formula, symmetry, functional, result
Y₆SeS₅, C2/m, DFT-r2SCAN, imaginary part of the dielectric constant due to interband transitions at 0.5 eV 42; imaginary part of the dielectric constant due to interband transitions at 0.75 eV 38; imaginary part of the dielectric constant due to interband transitions at 1 eV 26; imaginary part of the dielectric constant due to interband transitions at 1.25 eV 10; imaginary part of the dielectric constant due to interband transitions at 1.5 eV 5.6; imaginary part of the dielectric constant due to interband transitions at 2 eV 2.7
BaAuZn, P6₃/mmc, DFT-r2SCAN, imaginary part of the dielectric constant due to interband transitions at 0.5 eV 30; imaginary part of the dielectric constant due to interband transitions at 0.75 eV 26; imaginary part of the dielectric constant due to interband transitions at 1 eV 34; imaginary part of the dielectric constant due to interband transitions at 1.25 eV 23; imaginary part of the dielectric constant due to interband transitions at 1.5 eV 15; imaginary part of the dielectric constant due to interband transitions at 2 eV 12
RhGa₂Sn, Cmcm, DFT-r2SCAN, imaginary part of the dielectric constant due to interband transitions at 3 eV 18; imaginary part of the dielectric constant due to interband transitions at 5 eV 11
CuAu₃Zn₂, Cmmm, DFT-r2SCAN, imaginary part of the dielectric constant due to interband transitions at 3 eV 9.9; imaginary part of the dielectric constant due to interband transitions at 5 eV 4.8
YMgAl, P-62m, DFT-r2SCAN, imaginary part of the dielectric constant due to interband transitions at 3 eV 11; imaginary part of the dielectric constant due to interband transitions at 5 eV 6.0
Ba₄Pt₂Bi₅, P2/m, r2SCAN+rVV10, imaginary part of the dielectric constant due to interband transitions at 0.5 eV 38; imaginary part of the dielectric constant due to interband transitions at 0.75 eV 34; imaginary part of the dielectric constant due to interband transitions at 1 eV 22; imaginary part of the dielectric constant due to interband transitions at 1.25 eV 18; imaginary part of the dielectric constant due to interband transitions at 1.5 eV 18; imaginary part of the dielectric constant due to interband transitions at 2 eV 11
Zr₄GaC₂P, P-6m2, DFT-r2SCAN, imaginary part of the dielectric constant due to interband transitions at 3 eV 14; imaginary part of the dielectric constant due to interband transitions at 5 eV 9.3
MgZrCu, P-62m, DFT-r2SCAN, imaginary part of the dielectric constant due to interband transitions at 0.5 eV 63; imaginary part of the dielectric constant due to interband transitions at 0.75 eV 55; imaginary part of the dielectric constant due to interband transitions at 1 eV 54; imaginary part of the dielectric constant due to interband transitions at 1.25 eV 37; imaginary part of the dielectric constant due to interband transitions at 1.5 eV 35; imaginary part of the dielectric constant due to interband transitions at 2 eV 16
Nb₂VB₂, P4/mbm, DFT-r2SCAN, imaginary part of the dielectric constant due to interband transitions at 0.5 eV 45; imaginary part of the dielectric constant due to interband transitions at 0.75 eV 44; imaginary part of the dielectric constant due to interband transitions at 1 eV 42; imaginary part of the dielectric constant due to interband transitions at 1.25 eV 33; imaginary part of the dielectric constant due to interband transitions at 1.5 eV 28; imaginary part of the dielectric constant due to interband transitions at 2 eV 25
Rh₅AuGa₄, P4/mmm, DFT-r2SCAN, imaginary part of the dielectric constant due to interband transitions at 0.5 eV 42; imaginary part of the dielectric constant due to interband transitions at 0.75 eV 30; imaginary part of the dielectric constant due to interband transitions at 1 eV 31; imaginary part of the dielectric constant due to interband transitions at 1.25 eV 26; imaginary part of the dielectric constant due to interband transitions at 1.5 eV 22; imaginary part of the dielectric constant due to interband transitions at 2 eV 18
Sc₂Rh₂GaAl₃, Cm, DFT-r2SCAN, imaginary part of the dielectric constant due to interband transitions at 0.5 eV 58; imaginary part of the dielectric constant due to interband transitions at 0.75 eV 46; imaginary part of the dielectric constant due to interband transitions at 1 eV 28; imaginary part of the dielectric constant due to interband transitions at 1.25 eV 25; imaginary part of the dielectric constant due to interband transitions at 1.5 eV 22; imaginary part of the dielectric constant due to interband transitions at 2 eV 15
SrNiGeN, P4/nmm, DFT-r2SCAN, imaginary part of the dielectric constant due to interband transitions at 0.5 eV 18; imaginary part of the dielectric constant due to interband transitions at 0.75 eV 13; imaginary part of the dielectric constant due to interband transitions at 1 eV 10; imaginary part of the dielectric constant due to interband transitions at 1.25 eV 8.5; imaginary part of the dielectric constant due to interband transitions at 1.5 eV 8.7; imaginary part of the dielectric constant due to interband transitions at 2 eV 9.5
Mg₃Ag₂Ga₃, Cmcm, DFT-r2SCAN, imaginary part of the dielectric constant due to interband transitions at 0.5 eV 130; imaginary part of the dielectric constant due to interband transitions at 0.75 eV 73; imaginary part of the dielectric constant due to interband transitions at 1 eV 43; imaginary part of the dielectric constant due to interband transitions at 1.25 eV 34; imaginary part of the dielectric constant due to interband transitions at 1.5 eV 27; imaginary part of the dielectric constant due to interband transitions at 2 eV 22
Zr₄AlSi, I422, DFT-r2SCAN, imaginary part of the dielectric constant due to interband transitions at 3 eV 12; imaginary part of the dielectric constant due to interband transitions at 5 eV 7.7
HfZrAu, I4mm, DFT-r2SCAN, imaginary part of the dielectric constant due to interband transitions at 3 eV 17; imaginary part of the dielectric constant due to interband transitions at 5 eV 9.4
Ba₃PdAu, C2/m, DFT-r2SCAN, imaginary part of the dielectric constant due to interband transitions at 0.5 eV 41; imaginary part of the dielectric constant due to interband transitions at 0.75 eV 40; imaginary part of the dielectric constant due to interband transitions at 1 eV 26; imaginary part of the dielectric constant due to interband transitions at 1.25 eV 18; imaginary part of the dielectric constant due to interband transitions at 1.5 eV 10; imaginary part of the dielectric constant due to interband transitions at 2 eV 7.9